r2SCAN predicts that an O vacancy near the interface of SiO2 on the polar faces of 4H-SiC (3.1 Å into the amorphous SiO2 from interface 1, the Si face, (0001), of 4H-SiC against SiO2, total charge 0, reaction: Si-Si + a free H atom → Si• + H-Si, or a bridge of H) (remark: one path at one site in one model; the reactants have a lower arrangement; not checked against measurements) has an energy of the initial state relative to the neutral site alone and a free H atom of 0.19 eV.